{"compound": "β-Si3N4", "space_group": "P63/m", "system": "Si_{N}, charge +2, spin 1/2, on the N site with 3 Si at a mean 1.73 Å, about C1 symmetry, nucleus: N with 3 Si at 1.70 to 1.76 Å, 2.76 Å from the atom with the most spin", "method": "DD-PBE0 on HSE06 geometries", "isotropic ¹⁴N hfcc [MHz]": 16.8, "axial part b of the ¹⁴N hyperfine interaction (A∥ = a_iso + 2b) [MHz]": 6.19, "¹⁴N nuclear quadrupole coupling constant [MHz]": -1.75, "spin-up minus spin-down electron count in the atom's Voronoi cell [electrons]": 0.111}
{"compound": "hexagonal GaN", "system": "P_{N}, charge +1, spin 1/2, about C1 symmetry, nucleus: N with 4 Ga at 1.93 to 1.97 Å, 3.2 Å from the atom with the most spin", "method": "r²SCAN on HSE06 geometries", "remark": "in a test radical the isotropic part was over 25% off the all-electron value", "isotropic ¹⁴N hfcc [MHz]": 6.94, "axial part b of the ¹⁴N hyperfine interaction (A∥ = a_iso + 2b) [MHz]": 4.03}